Calculated properties

Calculations on Pd2Re2TaTi3 (No. 129) with GGA-PBE yield a formation enthalpy of -0.48 eV atom⁻¹.